First-principles data

Calculations on monoclinic Na3NpO4(OH)2·2H2O [P2_1/c, no. 14] with r²SCAN with spin–orbit coupling yield a valence spin splitting of 0.00 meV, a valence spin splitting coefficient α of 0.00 eV Å, a conduction spin splitting of 0.00 meV and a conduction spin splitting coefficient α of 0.00 eV Å.